Task: estimate the RPBE result for the PbCdTe2(11-20) surface in R-3m (6.7 Å thin film).
Answer: electron affinity (EA) 4.27 eV

Q: What does SevenNet-l3i5+D3(BJ) (machine-learned potential) give for the (010) surface of Zn2SSe in Pmc21 (6.7 Å film)?
A: The γ_surf is 0.55 J m-2.

Q: What does PBE+D3(BJ) give for MgZnGe4O10 in Amm2?
A: The effective mass of electrons is 0.26 m₀.

Q: What does RPBE give for the (11-20) surface of CuPt-ordered Ga2AsSb in R3m (8.5 Å film) (remark: doubtful: it includes the strain energy of another functional's geometry)?
A: The γ_surf is 0.33 J m-2.

Task: estimate the GGA-PBEsol result for the TiGeSi(001) surface in C2/c (4.3 Å thin film).
Answer: work function Φ 4.00 eV

Task: estimate the HSE06@PBE result for a (0001) film of SrCd2P2 (about 15 Å thick (on the ordered crystal's own axes), with Pb for the outermost Cd).
Answer: calculated electronic band gap 0.83 eV

Task: estimate the GGA-PBEsol result for ordered InP0.4Sb0.6 in Imm2.
Answer: formation energy from the elements -0.10 eV per atom

Q: What does vdW-DF-cx give for a Zr_Sc center in ScCu2N2Cl in P-6m2 (sublattice concentration 1/4)?
A: The electronic density of states near the Fermi level (within about 0.4 eV) is 0.727 states/eV per atom.

Q: What does WC give for PbCd4S5 in C2/m?
A: The calculated electronic band gap is 0.56 eV.

Q: What does PBEsol+D3(BJ) give for In2Al2AsP2Sb in Pm?
A: The volume per atom is 24.7 Å³ per atom.

Task: estimate the r2SCAN meta-GGA result for YCu2 in Imma.
Answer: electronic density of states near the Fermi level (within about 0.4 eV) 0.611 states/eV per atom

Q: What does GGA-PBE give for zinc-blende germanium carbide in F-43m?
A: The volume per atom is 12.2 Å³ per atom.

Task: estimate the PBEsol+D3 result for LiO4I in I41/a (remark: doubtful: it relaxed to a cell whose proportions differ from the given one's by over 8%; without LO-TO splitting).
Answer: highest phonon wavenumber at q = 0 (without LO–TO splitting) 712 1/cm

Q: What does r2SCAN meta-GGA give for the monoclinic sodium hydroxide(010) surface (5.1 Å thin film) (remark: doubtful: it includes the strain energy of another functional's geometry)?
A: The γ_surf is 0.57 J m-2.

Q: What does GGA-PBE give for Zn4Sn2SiGeO12 in R3?
A: The K0 is 188 GPa.

Task: estimate the GGA-PBE result for a neutral Cu_i center in CaF2 (calcium fluoride) in I4/mmm (+1% biaxial strain in the (001) plane, 24-atom supercell).
Answer: total spin moment ms of the cell 1 μB and largest on-site spin moment 0.256 μB

Q: What does GGA-PBEsol give for a 2D sheet of SnSiS2Se2 (remark: doubtful)?
A: The electron affinity (EA) is 5.86 eV.

Q: What does GGA-PBE give for the NbTaC(11-20) surface in P3m1 (6.3 Å thin film)?
A: The electronic density of states near the Fermi level (within about 0.2 eV) is 0.944 states/eV per atom.

Task: estimate the r2SCAN+rVV10 result for an I_Te center in NaAuTe in P63/mmc (sublattice concentration 1/8) (remark: doubtful: it includes the strain energy of another functional's geometry).
Answer: substitutional energy 0.23 eV

Q: What does WC give for the Al3P2As(100) surface in Imm2 (11.8 Å thin film)?
A: The ionization potential (IP) is 5.59 eV.

Task: estimate the SCAN result for V2S2SeTe in P3m1.
Answer: electronic density of states near the Fermi level (within about 0.4 eV) 0.376 states/eV per atom, spin polarisation near the Fermi level -46.76 % and largest on-site spin moment 1.136 μB

Q: What does PET-OMat-S (machine-learned potential) give for the Ga2AlAs2Sb(11-20) surface in P3m1 (4.2 Å thin film)?
A: The γ_surf is 0.43 J m-2.

Task: estimate the PET-OMat-S (machine-learned potential) result for the hexagonal nickel(II) telluride(11-20) surface (6.0 Å thin film).
Answer: γ_surf 0.48 J m-2

Task: estimate the PBEsol+D3 result for a neutral Va_Si center in SnSi2O6 in C2/c (36-atom supercell).
Answer: calculated width of the largest electronic gap close to EF 1.725 eV and calculated gap between the highest occupied and lowest unoccupied levels 0.282 eV